Calculated properties

crystal & case & functional & maximum restoring force on the departing fragment [eV/Å] & Δz of the departing fragment at the maximum restoring force [angstrom] \\
\hline
initially bare monoclinic ZrO2(-111), then modified (O replaced by 2 Cl: 3.0 per nm²) & recoil ejection of ZrCl from the surface, kick along the outward normal to the group ZrCl as a whole with ligands that it shared with its neighbours, which has 4 Zr-O, 1 Zr-Cl and 1 Cl-Zr bonds to the surface and whose Zr lies 2.35 Å below the highest atom, 1.33 nm² cell at 0 K, one trajectory after a recoil of 21.91 eV, the departing fragment being the kicked atoms with any ligands that hung on them, less any that have broken away & r²SCAN molecular dynamics & 6.62 & 4.42 \\